Cu3V2Sb4 (P63/mmc, no. 194), -2.25% uniaxial strain along [1-100] / SevenNet-0 (machine-learned potential) / average volume per atom 19 Å3/atom
InGaSb2 (P3m1, no. 156), -1% uniaxial strain along [11-20] / PBE+D3 / average volume per atom 33 Å3/atom
cubic SrHfO3 (Pm-3m), at 8 GPa / DFT-PBE / average volume per atom 14 Å3/atom
CaHfPd7Hg3 (Pm, no. 6) / DFT-PBE / average volume per atom 20 Å3/atom